Formula & Symmetry & Method & Remark & Result \\
\hline
EuAuIn4 & Cmcm & DFT-r2SCAN & - & density of states at the Fermi level with spin-orbit coupling 0.38 per eV per atom \\
GdHCl₂ & #194 & r2SCAN+rVV10 & - & NN Gd–H separation 2.18 Å; NN Gd–Cl separation 2.80 Å \\
Ba2IrGe & R3m & r2SCAN+rVV10 & - & 11 component of the elastic stiffness tensor in Voigt notation 57.7 GPa; 12 component of the elastic stiffness tensor in Voigt notation 30.4 GPa; 13 component of the elastic stiffness tensor in Voigt notation 3.6 GPa; 33 component of the elastic stiffness tensor in Voigt notation 30.8 GPa; 44 component of the elastic stiffness tensor in Voigt notation 1.1 GPa; 14 component of the elastic stiffness tensor in Voigt notation 0.7 GPa \\
Cu2NiO4 & C2/m & r2SCAN+U & elastically unstable & theoretical density 5.46 g/cm3 \\